aminated m-HfO2(001) (initially 3.8 μ-NH2 nm⁻² and 3.8 μ-OH nm⁻²) at an adsorbed HCl coverage of 3.8 nm⁻², removal of one surface atom as H2O(g), 1.05 nm² cell by r²SCAN+rVV10 (remark: not checked against measurements; a rebuilt layer, which a real surface needn't reach; an upper bound; the starting surface has a lower form) → removal energy (at the easiest site found, with any ligands taken from the surface) 2.29 eV
Si(110), with one H on each top Si atom, after replacing 9.6 H per nm² by F, removal of one surface atom as SiF4(g), 1.25 nm² cell by r²SCAN+rVV10 (remark: not checked against measurements; an upper bound) → removal energy (at the easiest site found, with any ligands taken from the surface) 3.00 eV
Si0.5Ge0.5(100), with OH on each dimer's Si and H on its Ge, on alternate sides of the row, after replacing 3.3 OH per nm² by F, removal of one surface atom as SiF(g), 1.23 nm² cell by rev-vdW-DF2//r²SCAN+rVV10 (remark: not checked against measurements; an upper bound; one random arrangement of the alloy) → removal energy (at the easiest site found, with any ligands taken from the surface) 5.03 eV